DFT results

compound, space group, theory, modulus of elasticity in shear [GPa], E [GPa], Poisson's ratio (μ), mass density [g cm⁻³], bulk modulus (K) [GPa], universal anisotropic index
Cu₂Pd₉Ti, P4/mmm, r2SCAN, 57.8, 157, 0.36, 10.9, 181, 1.3